First-principles data

An O atom (bonded to 1 In, 1 Ga and 1 Zn at 1.84 to 2.14 Å) in amorphous InGaZnO4 of low density (4.75 g/cm³) (defect-free, quenched sample 1) was studied in LAK on r2SCAN geometries (remark: such values missed their lab check; a learned potential made the glass), where its C_Q (e²qQ/h) of ¹⁷O equals 3.92 MHz.